DFT results

When monoclinic WMoTe4 [C2/m] (-0.75% [010] uniaxial strain) is calculated with rev-vdW-DF2 (remark: doubtful), the electron effective mass m* is 0.46 m₀.